First-principles data

InGa$_{8}$Al$_{7}$As$_{8}$P$_{8}$ (P1, #1) by r²SCANh -> formation energy from the elements -0.6 eV atom⁻¹
Th$_{2}$Ir$_{6}$B (Fm$\bar{3}$m, #225) by r2SCAN meta-GGA -> formation energy from the elements -0.8 eV atom⁻¹
Mg$_{3}$NiO$_{4}$ (R$\bar{3}$m, #166) by r²SCAN+U -> formation energy from the elements -2.6 eV atom⁻¹
Mg$_{2}$HgCdSe$_{4}$ (I$\bar{4}$2m, #121) by r2SCAN meta-GGA -> formation energy from the elements -1.0 eV atom⁻¹